{"formula": "L12 VCo3", "case": "As on the Co site (As(Co)), on 1 of 24 sublattice sites", "xc": "DFT-PBEsol", "substitutional energy [eV]": -0.34}